Simulation summary

With r2SCAN, we obtain for the point defect Ag_In (q = 0) (9-fold site) in Ag9In4 (space group P-43m) (52-atom cell, Ag-rich) (remark: doubtful) an energy of formation of -0.2 eV.
With rev-vdW-DF2, we obtain for Sc7BiO4S8 (space group I4mm) a N(E) within ~0.4 eV of EF of 0.170 states/eV per atom and an alloy formation enthalpy from the P4/nmm parent compounds Bi2OS2 and Sc2OS2 of 42.48 meV atom⁻¹.
Calculations on the (11-20) surface of BaSc2S3 (space group P-3m1) (7.6 Å film) with r2SCAN+SOC yield a N(E) within ~0.2 eV of EF of 0.551 states/eV per atom.
With SevenNet-l3i5 (machine-learned potential), we obtain for Mn2VCo4Ga (space group Amm2) (remark: doubtful: it relaxed to a cell whose proportions differ from the given one's by over 8%) a formation enthalpy of -0.2 eV per atom.
With r2SCAN, we obtain for a (010) slab of Ti2ZnGe3 (space group Amm2) (5.5 Å film) (remark: doubtful: the cells may differ in a second way, such as a distortion that only some of them made, so their differences needn't come from the stated change) a work function of 4.5 eV.
Calculations on Ga substituting for Si (site 2 of 3) in MoNi2Si3 (space group R3m) (1 in 12) with PBEsol yield an energy of substitution of 0.1 eV.
With PET-OMat-S (machine-learned potential), we obtain for In6Al2N4AsP3 (space group Cm) a formation enthalpy of -0.1 eV per atom.
With r2SCAN+SOC, we obtain for a (010) slab of BaMgF4 (space group Cmcm) (7.2 Å film) a CBM depth below vacuum of 1.1 eV.
Calculations on the point defect Sb_Se (site 3 of 3) in W2Se3Te (space group P-6m2) (1 in 18) with r2SCAN+D3(BJ) yield a cell parameter a of 3.366 angstrom, a cell parameter along the c axis of 26.66 angstrom, an average distance from the dopant site to its 3 nearest neighbors of 2.732 angstrom and a relative change in volume per atom of 0.599 %.
Calculations on the (001) surface of NbNi2 (space group I4/mmm) (3.9 Å film) with LDA yield a N(E) within ~0.2 eV of EF of 1.589 states/eV per atom.
With r2SCAN, we obtain for the point defect Ge_As (site 2 of 2) in In3N2As (space group P3m1) (1 in 6) (remark: doubtful) an energy of substitution of 0.8 eV.
With HSEsol, we obtain for a (100) slab of CaRuBN (space group P4/nmm) (7.1 Å film) a N(E) within ~0.2 eV of EF of 0.319 states/eV per atom.
Calculations on WPt4Cu3 (space group I4/mmm) with PET-OMat-S (machine-learned potential) yield an average volume per atom of 14 Å³ per atom.
With r2SCAN+rVV10, we obtain for rock-salt MgSe an average volume per atom of 20 Å³ per atom.
Calculations on a (110) slab of CrMn2Ga (space group P4/mmm) (8.0 Å film) with PBEsol (remark: doubtful) yield a magnetic moment per atom of 0.5 μ_B/atom.
Calculations on the point defect Ag_Al in fluorite-type AuAl2 (1 in 32) with HSE06 (remark: doubtful) yield an energy of substitution of 1.1 eV.